First-principles data

compound & system & method & remark & result \\
\hline
amorphous In-Ga-Zn oxide (In:Ga:Zn = 1:1:2) & Zn atom (bonded to 4 O; 3.37 Å from the defect) at an O vacancy holding two H (charge +2; as one H on metal and a hydroxyl; the missing O was bonded to 2 In and 2 Zn; nearest metals Zn at 1.8 Å, In at 2.1 Å, In at 2.4 Å, Zn at 3.0 Å and Ga at 3.4 Å) & r2SCAN meta-GGA & such values missed their lab check; a learned potential made the glass & quadrupole coupling C_Q of ⁶⁷Zn 19.7 MHz; field-gradient asymmetry η 0.68 \\
amorphous In-Ga-Zn oxide (In:Ga:Zn = 2:1:2) & Zn atom (bonded to 5 O; 2.79 Å from the defect) at an O vacancy holding one H (charge -1; as H on metal; the missing O was bonded to 2 Ga and 1 Zn; nearest metals Zn at 1.7 Å, Ga at 1.8 Å, Ga at 2.6 Å, Zn at 2.9 Å and In at 3.2 Å) & LAK on r2SCAN geometries & such values missed their lab check; a learned potential made the glass; it may ionize in a larger cell; metals trap two of the electrons, and in HSE06 such forms are almost never as stable as charge +1; includes a lasting rearrangement of the glass & quadrupole coupling C_Q of ⁶⁷Zn 7.6 MHz \\